Computed values

wurtzite GaN with Ca replacing Ga at the 180° domain wall on (213̄0), stepped IDB* (a kink each 2½ cells), propagating through movement of those kinks, net defect charge -1, one defect in each 87 Å² of wall; r2SCAN+rVV10; shortest bond of Ca (at its best place at the wall): 2.20 Å; Bader charge of Ca (at its best place at the wall): 1.44 e; shortest bond of Ca (in its preferred domain): 2.22 Å; Bader charge of Ca (in its preferred domain): 1.44 e